First-principles data

interstitial H near the interface of amorphous Al2O3 on ZnO(11-20), d = 1.9 Å from interface 1 into a-Al$_2$O$_3$, bonding: 1 O (q = +1), 1 Al (q = -1)
functional: hybrid DFT (HSE06)
remark: one site in one model; a metastable level; this method missed its lab check; includes rebonding
defect level above the ZnO VBM for a change of charge from -1 to 0 with atoms frozen in the initial-state geometry: 0.07 eV
E$_{rel}$ (q: -1 → 0, after the vertical transition): 1.64 eV
mass-weighted displacement ΔQ between charge states 0 and -1: 6.4 amu^½ Å